compound  case  method  remark  result
pristine (100) face of TiN  ordered monolayer of the phosphonic acid C12H27O3P (R-PO(OH)2 → RPO3* + H2, R = dodecyl)  optB88-vdW on rev-vdW-DF2 geometries  this kind of calculation missed its lab check  packing density with the lowest energy per molecule among 3.2, 3.74 and 4.48 3.20 molecules/nm²
vacuum-separated HfO2 (001) slab containing 6 cation planes and constructed from the tetragonal structure (space group P42/nmc)  indexed with a = 3.6 Å, b = 3.6 Å, c = 5.2 Å, (1×2) surface cell, unpassivated  one-shot HSE06 on r2SCAN+rVV10 orbitals and geometries  not checked against measurements  energy of the uncleaved crystal above the bulk monoclinic phase (space group P21/c) 155.5 meV per cation